First-principles data

AgCuAl₂S₄ (I4̄, tetragonal)
functional: PBEsol
remark: doubtful
average lattice thermal conductivity at room temperature: 2.654 W/(m·K)
lattice thermal conductivity κL along c at room temperature: 2.391 W/(m·K)
Tr(κL)/3 at room temperature with zero isotopic mass variance: 2.664 W/(m·K)